| Formula | Symmetry | Case | Method | Remark | Result |
|---|---|---|---|---|---|
| InAl7PAs7 | #8 | - | DFT-r2SCAN | - | lattice constant a 13.96 Å; lattice constant b 8.062 Å; lattice constant c 6.991 Å |
| In4SiGeS2Te4 | #38 | - | DFT-r2SCAN | - | density of states within about 0.4 eV of the Fermi level 0.374 states/eV per atom |
| Ir4Cu3Ni | #42 | - | DFT-r2SCAN | - | density of states within about 0.4 eV of the Fermi level 0.974 states/eV per atom; energy of mixing from IrNi and IrCu in the Pmmn structure 8.802 meV/atom |
| LaYPt2(010) slab | #38 | 11.5 Å film | MS-B86bl | doubtful: it includes the strain energy of another functional's geometry | surface energy 1.17 J/m² |
| rock salt neptunium mononitride | - | substitutional Hf impurity at the Np site (Hf_Np), 1 in 16 | DFT-PBEsol | - | lattice constant a 4.774 Å; mean distance from the doped site to its 6 nearest neighbours 2.292 Å; change in volume per atom -1.213 % |
| Ti8Al2CN5 | #164 | - | MACE-MPA-0 (machine-learned potential) | - | formation energy -1.39 eV per atom |
| Si5C3(11-20) slab | #156 | 7.9 Å film | MS-PBEl | doubtful: it includes the strain energy of another functional's geometry | surface energy 1.33 J/m² |
| Ga4Al2N5P | #146 | neutral N vacancy (V_N) (site 1 of 3), 24-atom cell | DFT-HSE06 | - | theoretical widest gap near the Fermi level 1.238 eV; theoretical gap between filled and empty levels 0.974 eV; net spin moment of the cell 1 μB; largest spin moment on one atom 0.070 μB |